Calculated properties

Q: What does PBEsol ΔSCF on r2SCAN+rVV10 geometries give for a surface Mo atom (bonded to 2 O and 10 Mo, and to Cl of the adsorbate; 1.1 Å below the adsorbate-free surface's top heavy atom) beside adsorbed atomic Cl on Mo(110)-(2×1)-O (θ = 1/2, 3-fold hollow sites) (coverage = 0.89/nm2)?
A: The core-level Mo 3d5/2 binding energy (from the Fermi level, calibrated to one measured line) is 228.31 eV and the core-level Mo 3d5/2 binding-energy shift (relative to the substrate's own line) is 0.41 eV.